Computed values

| compound | space group | case | functional | calculated min. direct gap [eV] |
|---|---|---|---|---|
| Cd2GeSiN4 | P21 | - | HSE06@PBE | 2.892 |
| Cd5 Se5 Te1 Zn1 | Cm | - | GLLB-SC | 1.198 |
| silicon monophosphide (SiP) | - | 2D slab, both in-plane lattice constants changed by -2% | HSE06@PBE | 2.702 |
| lanthanum pyrosilicate (La2Si2O7) | P21/m | biaxially strained by +1% in the (001) plane | HSE06 | 6.668 |